Relaxed structures from a DFT study of the reaction NH2N(CH3)2(g) → NH2* + N(CH3)2* (dissociative adsorption; NH2 goes to the In rest atom and N(CH3)2 to the In adatom) at an adatom and the nearest rest atom (bare In and bare In) on clean InN(0001)-2×2 with In adatoms

They can include metastable forms and reference structures, such as a clean host or a free molecule. Learned potentials proposed many of the starting structures, and made any amorphous part.

A slab (B3C2F9H17In51N50), relaxed in r2SCAN+rVV10 with the first 45 atoms held:
132
Lattice="12.2549 0 0 -6.1275 10.6131 0 0 0 30" pbc="T T F"
F 3.507 1.156 6
F 9.5 2.459 6
F -0.753 3.46 6
F -2.62 4.693 6
F 3.373 5.997 6
F 5.375 6.998 6
F 3.507 8.231 6
F -2.754 9.535 6
F -0.753 10.536 6
B 4.085 0 6.457
B -2.042 3.538 6.457
B 4.085 7.075 6.457
H 10.213 0 6.987
H 1.021 1.769 6.987
H 7.149 1.769 6.987
H 4.085 3.538 6.987
H 1.021 5.307 6.987
H 7.149 5.307 6.987
H -2.043 7.075 6.987
H -5.106 8.844 6.987
H 1.021 8.844 6.987
N 4.085 0 7.997
N 10.213 0 7.997
N 1.021 1.769 7.997
N 7.149 1.769 7.997
N -2.042 3.538 7.997
N 4.085 3.538 7.997
N 1.021 5.307 7.997
N 7.149 5.307 7.997
N -2.043 7.075 7.997
N 4.085 7.075 7.997
N -5.106 8.844 7.997
N 1.021 8.844 7.997
In 2.042 0 8.685
In 8.17 0 8.685
In -1.021 1.769 8.685
In 5.106 1.769 8.685
In 2.042 3.538 8.685
In 8.17 3.538 8.685
In -1.021 5.307 8.685
In 5.106 5.307 8.685
In -4.085 7.075 8.685
In 2.042 7.075 8.685
In -1.021 8.844 8.685
In 5.106 8.844 8.685
N 2.028 0.007 10.84
N -1.006 1.762 10.842
N 2.036 3.529 10.83
N -1.016 5.315 10.839
N 5.117 5.3 10.846
N 2.03 7.078 10.847
N 8.168 7.074 10.836
N -1.011 8.837 10.846
N 5.112 8.854 10.839
N 2.039 10.612 10.848
N 5.114 1.777 10.85
N 8.158 3.539 10.86
In 10.223 0.004 11.543
In -2.032 3.535 11.516
In 4.077 3.541 11.538
In 1.021 5.3 11.544
In -2.039 7.074 11.544
In 4.086 7.079 11.515
In -5.106 8.852 11.546
In -2.051 10.61 11.514
In 1.022 1.767 11.585
In 7.146 1.769 11.572
In 7.147 5.313 11.572
In 1.018 8.838 11.574
N 10.236 0.004 13.697
N -2.016 3.536 13.68
N 4.061 3.544 13.689
N 1.02 5.29 13.692
N -2.037 7.076 13.696
N 4.089 7.078 13.675
N -5.107 8.855 13.694
N -2.065 10.606 13.674
N 1.022 1.766 13.752
N 7.143 1.767 13.768
N 7.146 5.325 13.759
N 1.018 8.829 13.761
In 5.04 1.766 14.376
In 11.224 1.773 14.446
In 2.037 3.548 14.444
In 8.221 3.555 14.351
In -1.013 5.31 14.414
In 5.065 5.306 14.392
In 2.064 7.025 14.386
In -4.063 7.125 14.398
In 5.112 8.836 14.413
In -1.062 8.855 14.404
In -4.084 10.596 14.441
In 2.09 10.595 14.363
N 5.05 1.773 16.543
N -1.025 5.311 16.525
N 5.097 8.845 16.52
N 11.215 1.773 16.615
N 2.061 3.55 16.609
N 8.21 3.546 16.586
N 5.073 5.302 16.578
N 2.062 7.017 16.569
N -4.06 7.127 16.578
N -1.051 8.864 16.593
N -4.05 10.575 16.615
N 2.081 10.606 16.596
In 7.114 1.77 16.864
In 7.146 5.348 16.946
In 1.023 8.801 16.953
In 1.042 1.743 17.131
In 1.016 5.29 17.416
In -2.045 7.087 17.406
In 4.075 7.071 17.407
In 7.138 8.849 17.432
In 10.247 0.005 17.464
In -2.013 3.542 17.466
In 4.085 3.575 17.459
In -2.031 10.596 17.489
H 0.791 3.124 19.423
In -1.043 5.406 19.412
In 5.083 8.763 19.397
N 0.881 2.098 19.475
H -0.034 1.766 19.809
In 4.36 1.827 19.759
H -4.395 10.363 20.145
N 1.894 1.817 20.475
C 1.686 0.457 20.973
H 1.941 3.797 21.169
H 0.709 0.365 21.469
C 1.778 2.795 21.566
H 2.477 0.227 21.686
H 0.789 2.741 22.039
H 2.547 2.578 22.308

A slab (B3C2F9H17In51N50, net moment 1 μB), relaxed in r2SCAN+rVV10 with the first 45 atoms held:
132
Lattice="12.2549 0 0 -6.1275 10.6131 0 0 0 30" pbc="T T F"
F 3.507 1.156 6
F 9.5 2.459 6
F -0.753 3.46 6
F -2.62 4.693 6
F 3.373 5.997 6
F 5.375 6.998 6
F 3.507 8.231 6
F -2.754 9.535 6
F -0.753 10.536 6
B 4.085 0 6.457
B -2.042 3.538 6.457
B 4.085 7.075 6.457
H 10.213 0 6.987
H 1.021 1.769 6.987
H 7.149 1.769 6.987
H 4.085 3.538 6.987
H 1.021 5.307 6.987
H 7.149 5.307 6.987
H -2.043 7.075 6.987
H -5.106 8.844 6.987
H 1.021 8.844 6.987
N 4.085 0 7.997
N 10.213 0 7.997
N 1.021 1.769 7.997
N 7.149 1.769 7.997
N -2.042 3.538 7.997
N 4.085 3.538 7.997
N 1.021 5.307 7.997
N 7.149 5.307 7.997
N -2.043 7.075 7.997
N 4.085 7.075 7.997
N -5.106 8.844 7.997
N 1.021 8.844 7.997
In 2.042 0 8.685
In 8.17 0 8.685
In -1.021 1.769 8.685
In 5.106 1.769 8.685
In 2.042 3.538 8.685
In 8.17 3.538 8.685
In -1.021 5.307 8.685
In 5.106 5.307 8.685
In -4.085 7.075 8.685
In 2.042 7.075 8.685
In -1.021 8.844 8.685
In 5.106 8.844 8.685
N 2.027 0.007 10.84
N -1.006 1.762 10.842
N 5.115 1.777 10.85
N 2.036 3.53 10.83
N -1.016 5.316 10.84
N 5.117 5.3 10.845
N 2.03 7.079 10.848
N 8.168 7.074 10.837
N -1.01 8.837 10.845
N 5.112 8.853 10.84
N 2.04 10.61 10.847
N 8.159 3.541 10.859
In 10.224 0.004 11.544
In -2.031 3.535 11.518
In 4.078 3.542 11.536
In 1.021 5.301 11.545
In -2.039 7.075 11.546
In 4.086 7.078 11.517
In -5.106 8.851 11.546
In -2.051 10.609 11.511
In 1.022 1.767 11.584
In 7.149 1.769 11.566
In 7.146 5.313 11.573
In 1.018 8.839 11.576
N 10.236 0.004 13.698
N -2.016 3.535 13.682
N 4.062 3.544 13.685
N 1.021 5.291 13.694
N -2.037 7.079 13.699
N 4.089 7.075 13.677
N -5.107 8.853 13.695
N -2.065 10.605 13.669
N 1.02 1.766 13.751
N 7.151 1.766 13.755
N 7.144 5.323 13.761
N 1.015 8.831 13.764
In 5.051 1.765 14.36
In 11.224 1.772 14.449
In 2.039 3.547 14.439
In 8.22 3.553 14.354
In -1.014 5.311 14.411
In 5.063 5.301 14.399
In 2.064 7.029 14.388
In -4.065 7.122 14.398
In 5.111 8.835 14.412
In -1.064 8.86 14.411
In -4.083 10.597 14.438
In 2.09 10.597 14.366
N 5.062 1.772 16.51
N -1.028 5.313 16.522
N 5.094 8.841 16.519
N 11.217 1.773 16.622
N 8.208 3.545 16.588
N 2.056 3.551 16.599
N 5.068 5.29 16.588
N 2.058 7.022 16.572
N -4.063 7.124 16.578
N -1.059 8.876 16.602
N -4.057 10.575 16.606
N 2.078 10.607 16.597
In 7.111 1.77 16.885
In 7.142 5.345 16.954
In 1.015 8.803 16.961
In 1.045 1.743 17.137
In 1.014 5.289 17.405
In -2.047 7.09 17.401
In 4.074 7.065 17.403
In 7.137 8.848 17.428
In 4.087 0.009 17.497
In 10.243 0.003 17.462
In -2.016 3.542 17.464
In 4.08 3.545 17.461
H 0.867 3.146 19.433
In -1.037 5.406 19.403
In 5.084 8.766 19.394
N 0.921 2.118 19.496
H -0.008 1.822 19.825
In 4.342 1.826 19.76
H -4.389 10.367 20.164
N 1.909 1.815 20.517
C 1.675 0.453 20.996
H 1.964 3.788 21.229
H 0.683 0.367 21.464
C 1.78 2.785 21.614
H 2.444 0.21 21.729
H 0.779 2.74 22.064
H 2.53 2.552 22.37

A slab (B3C2F9H17In51N50), relaxed in r2SCAN+rVV10 with the first 45 atoms held:
132
Lattice="12.2549 0 0 -6.1275 10.6131 0 0 0 30" pbc="T T F"
F 3.507 1.156 6
F 9.5 2.459 6
F -0.753 3.46 6
F -2.62 4.693 6
F 3.373 5.997 6
F 5.375 6.998 6
F 3.507 8.231 6
F -2.754 9.535 6
F -0.753 10.536 6
B 4.085 0 6.457
B -2.042 3.538 6.457
B 4.085 7.075 6.457
H 10.213 0 6.987
H 1.021 1.769 6.987
H 7.149 1.769 6.987
H 4.085 3.538 6.987
H 1.021 5.307 6.987
H 7.149 5.307 6.987
H -2.043 7.075 6.987
H -5.106 8.844 6.987
H 1.021 8.844 6.987
N 4.085 0 7.997
N 10.213 0 7.997
N 1.021 1.769 7.997
N 7.149 1.769 7.997
N -2.042 3.538 7.997
N 4.085 3.538 7.997
N 1.021 5.307 7.997
N 7.149 5.307 7.997
N -2.043 7.075 7.997
N 4.085 7.075 7.997
N -5.106 8.844 7.997
N 1.021 8.844 7.997
In 2.042 0 8.685
In 8.17 0 8.685
In -1.021 1.769 8.685
In 5.106 1.769 8.685
In 2.042 3.538 8.685
In 8.17 3.538 8.685
In -1.021 5.307 8.685
In 5.106 5.307 8.685
In -4.085 7.075 8.685
In 2.042 7.075 8.685
In -1.021 8.844 8.685
In 5.106 8.844 8.685
N 2.029 0.009 10.842
N -1.007 1.76 10.84
N 5.11 1.778 10.839
N 2.038 3.529 10.83
N 8.158 3.543 10.846
N 5.115 5.297 10.847
N -4.084 7.072 10.848
N 2.031 7.081 10.846
N 5.111 8.855 10.839
N 2.042 10.611 10.836
N -1.019 5.318 10.851
N -1.014 8.835 10.86
In 4.077 0.008 11.517
In 10.219 0.005 11.546
In 7.146 1.771 11.544
In 4.079 3.535 11.544
In 10.214 3.529 11.513
In 1.028 5.301 11.538
In 4.087 7.078 11.514
In -5.108 8.856 11.543
In 1.019 1.769 11.585
In 7.145 5.301 11.573
In -2.041 7.074 11.572
In 1.028 8.846 11.572
N 4.069 0.023 13.681
N 10.222 0.006 13.695
N 7.146 1.775 13.696
N 4.071 3.529 13.693
N 10.217 3.515 13.674
N 1.039 5.289 13.689
N 4.085 7.08 13.675
N -5.115 8.867 13.697
N 1.018 1.768 13.752
N 7.137 5.296 13.761
N -2.042 7.07 13.768
N 1.039 8.852 13.759
In 8.201 0.044 14.397
In 5.105 1.778 14.414
In 11.219 1.762 14.442
In 2.053 3.539 14.444
In 8.2 3.509 14.403
In -0.991 5.249 14.375
In 5.052 5.301 14.385
In 2.062 7.039 14.393
In 8.13 7.109 14.363
In 5.096 8.846 14.412
In -1.032 8.897 14.351
In -4.078 10.607 14.446
N 5.111 1.768 16.525
N -0.99 5.261 16.542
N 5.111 8.838 16.519
N 8.201 0.047 16.577
N 11.184 1.781 16.617
N 8.2 3.522 16.591
N 2.043 3.559 16.608
N 5.046 5.295 16.569
N 2.054 7.044 16.579
N 8.144 7.106 16.596
N -1.035 8.883 16.586
N -4.072 10.599 16.616
In -2.024 7.046 16.864
In 1.057 8.863 16.946
In 7.11 5.287 16.952
In 0.989 1.774 17.133
In 7.16 1.772 17.405
In 4.074 3.526 17.413
In 4.086 7.065 17.406
In 4.093 10.606 17.43
In 4.073 0.028 17.467
In 10.191 3.541 17.489
In 1.053 5.324 17.461
In -5.12 8.877 17.464
In 5.202 1.801 19.411
H 2.304 2.3 19.418
In 5.047 8.784 19.395
N 1.385 1.836 19.478
H 1.587 0.887 19.819
In -0.599 4.697 19.761
H 11.183 1.367 20.128
N 0.621 2.558 20.479
C -0.448 1.684 20.963
H 2.294 3.606 21.191
H -0.033 0.795 21.459
C 1.515 2.949 21.578
H -1.056 2.245 21.673
H 1.972 2.067 22.045
H 0.931 3.492 22.322

A slab (B3C2F9H17In51N50, net moment 1 μB), relaxed in r2SCAN+rVV10 with the first 45 atoms held:
132
Lattice="12.2549 0 0 -6.1275 10.6131 0 0 0 30" pbc="T T F"
F 3.507 1.156 6
F 9.5 2.459 6
F -0.753 3.46 6
F -2.62 4.693 6
F 3.373 5.997 6
F 5.375 6.998 6
F 3.507 8.231 6
F -2.754 9.535 6
F -0.753 10.536 6
B 4.085 0 6.457
B -2.042 3.538 6.457
B 4.085 7.075 6.457
H 10.213 0 6.987
H 1.021 1.769 6.987
H 7.149 1.769 6.987
H 4.085 3.538 6.987
H 1.021 5.307 6.987
H 7.149 5.307 6.987
H -2.043 7.075 6.987
H -5.106 8.844 6.987
H 1.021 8.844 6.987
N 4.085 0 7.997
N 10.213 0 7.997
N 1.021 1.769 7.997
N 7.149 1.769 7.997
N -2.042 3.538 7.997
N 4.085 3.538 7.997
N 1.021 5.307 7.997
N 7.149 5.307 7.997
N -2.043 7.075 7.997
N 4.085 7.075 7.997
N -5.106 8.844 7.997
N 1.021 8.844 7.997
In 2.042 0 8.685
In 8.17 0 8.685
In -1.021 1.769 8.685
In 5.106 1.769 8.685
In 2.042 3.538 8.685
In 8.17 3.538 8.685
In -1.021 5.307 8.685
In 5.106 5.307 8.685
In -4.085 7.075 8.685
In 2.042 7.075 8.685
In -1.021 8.844 8.685
In 5.106 8.844 8.685
N 2.029 0.009 10.842
N -1.007 1.759 10.84
N 5.111 1.778 10.84
N 2.039 3.528 10.83
N 8.158 3.543 10.845
N -1.019 5.318 10.85
N 5.116 5.298 10.848
N 2.032 7.081 10.845
N 8.169 7.072 10.847
N 5.111 8.854 10.84
N 2.042 10.611 10.837
N -1.012 8.837 10.859
In 4.077 0.008 11.518
In 10.218 0.004 11.546
In 7.147 1.771 11.546
In 4.08 3.535 11.545
In 10.213 3.529 11.511
In 1.028 5.302 11.536
In 4.087 7.078 11.517
In -5.109 8.856 11.544
In 1.02 1.768 11.584
In 7.146 5.3 11.576
In -2.042 7.076 11.566
In 1.028 8.845 11.573
N 4.069 0.022 13.682
N 10.221 0.004 13.695
N 7.149 1.776 13.699
N 4.072 3.53 13.694
N 10.217 3.514 13.669
N 1.038 5.29 13.685
N 4.082 7.078 13.677
N -5.115 8.867 13.698
N 1.019 1.766 13.751
N 7.14 5.294 13.764
N -2.046 7.077 13.755
N 1.038 8.849 13.761
In 8.2 0.041 14.398
In 5.106 1.777 14.411
In 11.219 1.762 14.438
In 2.052 3.539 14.439
In 8.205 3.508 14.411
In -0.997 5.257 14.359
In 5.055 5.301 14.388
In 2.059 7.036 14.399
In 8.132 7.108 14.366
In 5.096 8.844 14.412
In -1.033 8.895 14.354
In -4.077 10.606 14.449
N 5.116 1.766 16.522
N -0.997 5.27 16.509
N 5.11 8.831 16.519
N 8.201 0.044 16.578
N 11.187 1.773 16.606
N 8.217 3.52 16.602
N 2.047 3.556 16.599
N 5.052 5.293 16.572
N 2.047 7.033 16.588
N 8.147 7.103 16.597
N -1.033 8.881 16.588
N -4.073 10.6 16.622
In -2.022 7.044 16.884
In 7.116 5.281 16.961
In 1.058 8.858 16.955
In 0.987 1.777 17.137
In 7.164 1.772 17.402
In 4.074 3.523 17.406
In 4.082 7.06 17.403
In 4.095 10.604 17.429
In 4.076 0.025 17.464
In -2.035 3.544 17.496
In 1.03 5.306 17.461
In -5.119 8.872 17.463
In 5.2 1.805 19.404
H 2.289 2.335 19.433
In 5.049 8.784 19.395
N 1.375 1.863 19.497
H 1.589 0.912 19.827
In -0.592 4.673 19.757
H 11.175 1.381 20.161
N 0.616 2.564 20.518
C -0.445 1.677 20.995
H 2.293 3.603 21.233
H -0.022 0.777 21.463
C 1.518 2.938 21.616
H -1.043 2.22 21.727
H 1.982 2.05 22.064
H 0.939 3.468 22.372
